- CH3CH(CH3)OH* dissociation to CH3CH(CH2)OH* and H* on Ru(0001) with 1.9 preadsorbed methylcyclopentadienyl groups per nm², slab cell with a surface area of 1.59 nm²: rev-vdW-DF2 (remark: this method missed its lab check on clean surfaces' barriers; the clean surface's cell may differ in width) transition-state destabilisation relative to the clean surface, both energies referenced to the gas (positive = less stable) 0.28 eV
- orthorhombic antipolar HfO2 (space group No. 61, Pbca) containing magnesium on 6.25% and molybdenum on 6.25% of its cation sites, zero stress, one Hf28Mg2Mo2O64 special quasirandom structure (SQS): LDA (remark: not checked against measurements) theoretical bandgap energy (counting any defect levels) 1.90 eV
- a single Ni adatom on Au(111) under 1.5% of biaxial tension: transition-state theory on PBEsol with r²SCAN+rVV10's prefactor (remark: not checked against measurements) per-path rate constant for hopping in the lowest-barrier direction at 25 °C 7.3e+09 s⁻¹, per-path rate constant for hopping in the lowest-barrier direction at 100 °C 2.6e+10 s⁻¹, per-path rate constant for hopping in the lowest-barrier direction at 250 °C 1.1e+11 s⁻¹
- thermal ALD of MoSi2 films on a (10-11)-oriented, Si-terminated hexagonal MoSi2 substrate by successive exposures to Mo(CO)6 and SiH4, doses: 10 Pa for 2 s then 100 Pa for 10 s, with 5 s purges: a mean-field microkinetic model on r²SCAN+rVV10//rev-vdW-DF2 (worse than guessing on published processes) (remark: this model missed its lab check; the model has no sink for the precursor's carbon, so any that stays limits growth; no growth of MoSi2; that may be false, as this functional puts deposition too far uphill) net Mo loading per cycle at T = 100 °C 0.00 atoms/nm², net Si loading per cycle at T = 100 °C 0.00 atoms/nm², net Mo loading per cycle at T = 200 °C 0.00 atoms/nm², net Si loading per cycle at T = 200 °C 0.00 atoms/nm², net Mo loading per cycle at T = 300 °C 0.00 atoms/nm², net Si loading per cycle at T = 300 °C 0.00 atoms/nm²